Q: What does DFT (r2SCAN) give for a substitutional Sn impurity at the Ge site in cubic copper germanide (Cu₇Ge) (space group Fm3̄m) (1 of 4 replaced)?
A: The a is 7.287 Å, the mean distance between the dopant and its 12 nearest neighbours is 2.637 Å and the relative change in volume per atom is 1.832 %.